First-principles data

With r2SCAN, we obtain for Ti2Co3Al [Cmmm] a net magnetization of 0.33 μB/atom.
Calculations on Sc2CrRe3 [R-3m] with r2SCAN yield a heat of formation of -0.27 eV atom⁻¹.